Simulation summary

With r2SCAN+rVV10, we obtain for one CO molecule in amorphous SiOCN containing 11 atomic percent hydrogen (modeled as Si40O40N18C10H14) (most favorable site in one cell, center to nearest glass atom 3.05 Å before insertion, shortest contact after insertion 2.34 Å for C–H, no thermal motion) (remark: the glass is a bond-switching model; for the intact gas, which may also react with the glass) a harmonic wavenumber of the guest with the glass held still (highest mode) of 2200 cm-1, a harmonic wavenumber of the guest with the glass held still (2nd highest mode) of 120 cm-1, a harmonic wavenumber of the guest with the glass held still (3rd highest mode) of 100 cm-1, a harmonic wavenumber of the guest with the glass held still (4th highest mode) of 80 cm-1 and a harmonic wavenumber of the guest with the glass held still (5th highest mode) of 60 cm-1.
With r2SCAN+rVV10, we obtain for one HCl molecule in organosilicate glass (SiCOH) with CH3/Si = 1 (Si22C22O33H66 model) (saddle point at one cell's diffusion bottleneck, centred 1.46 Å from the closest atom of the pristine glass, with a shortest contact of 2.29 Å (H–H)) (remark: the glass is a bond-switching model; the top is approximate, as no saddle converged) a harmonic wavenumber of the guest with the glass held still (highest mode) of 2900 cm-1, a harmonic wavenumber of the guest with the glass held still (2nd highest mode) of 330 cm-1, a harmonic wavenumber of the guest with the glass held still (3rd highest mode) of 190 cm-1, a harmonic wavenumber of the guest with the glass held still (4th highest mode) of 120 cm-1 and a harmonic wavenumber of the guest with the glass held still (5th highest mode) of 80 cm-1.
With r2SCAN+rVV10, we obtain for one Cl2 molecule in amorphous carbon-doped silicon oxide (SiCOH) with a methyl/Si molar ratio of one third (represented by Si30C10O55H30) (most favorable site in one cell, center to nearest glass atom 2.81 Å before insertion, shortest contact after insertion 2.78 Å for Cl–H, no thermal motion) (remark: the glass is a bond-switching model) a harmonic wavenumber of the guest with the glass held still (highest mode) of 530 cm-1, a harmonic wavenumber of the guest with the glass held still (2nd highest mode) of 110 cm-1, a harmonic wavenumber of the guest with the glass held still (3rd highest mode) of 80 cm-1, a harmonic wavenumber of the guest with the glass held still (4th highest mode) of 50 cm-1, a harmonic wavenumber of the guest with the glass held still (5th highest mode) of 30 cm-1 and a harmonic wavenumber of the guest with the glass held still (6th highest mode) of 20 cm-1.
Calculations on one CO2 molecule in densified glassy SiO2 (most favorable site in one cell, center to nearest glass atom 2.53 Å before insertion, shortest contact after insertion 2.66 Å for C–O, no thermal motion) with r2SCAN+rVV10 (remark: the glass is a bond-switching model) yield a harmonic wavenumber of the guest with the glass held still (7th highest mode) of 150 cm-1, a harmonic wavenumber of the guest with the glass held still (8th highest mode) of 130 cm-1 and a harmonic wavenumber of the guest with the glass held still (9th highest mode) of 60 cm-1.
Calculations on one Ar atom in a-SiCN:H with 39 at.% H (modeled as Si36N22C28H54) (TS geometry at one supercell's bottleneck, centred 2.02 Å from the nearest atom of the empty host, with a closest Ar–H contact of 2.22 Å) with r2SCAN+rVV10 (remark: the glass is a bond-switching model) yield a harmonic wavenumber of the guest with the glass held still (highest mode) of 190 cm-1 and a harmonic wavenumber of the guest with the glass held still (2nd highest mode) of 140 cm-1.
With r2SCAN+rVV10, we obtain for one CH4 molecule in a-SiCN:H with 21 at.% H (modeled as Si46N32C26H28) (transition state at the bottleneck of one cell, ring of 10 Si, 4 C and 6 N atoms, centered 1.18 Å from the nearest atom of the unperturbed glass, shortest contact H–H 1.65 Å) (remark: the glass is a bond-switching model; for the intact gas, which may also react with the glass) a harmonic wavenumber of the guest with the glass held still (13th highest mode) of 410 cm-1 and a harmonic wavenumber of the guest with the glass held still (14th highest mode) of 320 cm-1.
With r2SCAN+rVV10, we obtain for one NH3 molecule in a-SiOC (9 at.% C, H-free, Si42C10O64 supercell) (most favorable site in one cell, center to nearest glass atom 2.42 Å before insertion, shortest contact after insertion 2.03 Å for N–Si, no thermal motion) (remark: the glass is a bond-switching model; for the intact gas, which may also react with the glass) a harmonic wavenumber of the guest with the glass held still (highest mode) of 3550 cm-1, a harmonic wavenumber of the guest with the glass held still (2nd highest mode) of 3540 cm-1, a harmonic wavenumber of the guest with the glass held still (3rd highest mode) of 3430 cm-1, a harmonic wavenumber of the guest with the glass held still (4th highest mode) of 1630 cm-1, a harmonic wavenumber of the guest with the glass held still (5th highest mode) of 1610 cm-1 and a harmonic wavenumber of the guest with the glass held still (6th highest mode) of 1310 cm-1.
Calculations on one Kr atom in amorphous phosphosilicate with a 1:8 phosphorus-to-silicon atom ratio (represented by Si32P4O74) (most favorable site in one cell, center to nearest glass atom 3.26 Å before insertion, shortest contact after insertion 3.29 Å for Kr–O, no thermal motion) with r2SCAN+rVV10 (remark: the glass is a bond-switching model) yield a harmonic wavenumber of the guest with the glass held still (highest mode) of 70 cm-1, a harmonic wavenumber of the guest with the glass held still (2nd highest mode) of 50 cm-1 and a harmonic wavenumber of the guest with the glass held still (3rd highest mode) of 20 cm-1.
With r2SCAN+rVV10, we obtain for one HF molecule in OSG network (SiCOH) of composition Si27C18O45H54 with 1.5 silicon atoms per CH3 group (most favorable site in one cell, center to nearest glass atom 2.59 Å before insertion, shortest contact after insertion 1.72 Å for H–O, no thermal motion) (remark: the glass is a bond-switching model) a harmonic wavenumber of the guest with the glass held still (highest mode) of 3580 cm-1, a harmonic wavenumber of the guest with the glass held still (2nd highest mode) of 710 cm-1, a harmonic wavenumber of the guest with the glass held still (3rd highest mode) of 650 cm-1, a harmonic wavenumber of the guest with the glass held still (4th highest mode) of 170 cm-1, a harmonic wavenumber of the guest with the glass held still (5th highest mode) of 80 cm-1 and a harmonic wavenumber of the guest with the glass held still (6th highest mode) of 50 cm-1.
With r2SCAN+rVV10, we obtain for one He atom in amorphous sp²-bonded BN (at one cell's bottleneck, in a ring of 9 B and 9 N atoms, centred 2.19 Å from the nearest atom of the undisturbed glass, closest contact He to N 2.30 Å, at the transition state) (remark: the glass is a bond-switching model) a harmonic wavenumber of the guest with the glass held still (highest mode) of 510 cm-1 and a harmonic wavenumber of the guest with the glass held still (2nd highest mode) of 190 cm-1.
With r2SCAN+rVV10, we obtain for one Ar atom in amorphous SiBCN containing 8 atomic percent hydrogen (modeled as Si28B24N54C8H10) (most favorable site in one cell, center to nearest glass atom 3.13 Å before insertion, shortest contact after insertion 3.15 Å for Ar–H, no thermal motion) (remark: the glass is a bond-switching model; bonds of the glass change; counted from a lower form of the glass) a harmonic wavenumber of the guest with the glass held still (highest mode) of 100 cm-1, a harmonic wavenumber of the guest with the glass held still (2nd highest mode) of 80 cm-1 and a harmonic wavenumber of the guest with the glass held still (3rd highest mode) of 50 cm-1.
With r2SCAN+rVV10, we obtain for one NH3 molecule in Si28B6P4O75 glass (a borophosphosilicate with Si, B and P in the atomic proportions 14:3:2) (saddle point at one cell's bottleneck, ring of 8 Si + 1 B + 2 P + 11 O, center 2.25 Å from the closest atom of the pristine glass, closest contact d(H–O) = 2.10 Å) (remark: the glass is a bond-switching model; the barrier is only a lower bound for its path; a lower path may be missing) a harmonic wavenumber of the guest with the glass held still (7th highest mode) of 450 cm-1, a harmonic wavenumber of the guest with the glass held still (8th highest mode) of 270 cm-1, a harmonic wavenumber of the guest with the glass held still (9th highest mode) of 250 cm-1, a harmonic wavenumber of the guest with the glass held still (10th highest mode) of 180 cm-1 and a harmonic wavenumber of the guest with the glass held still (11th highest mode) of 160 cm-1.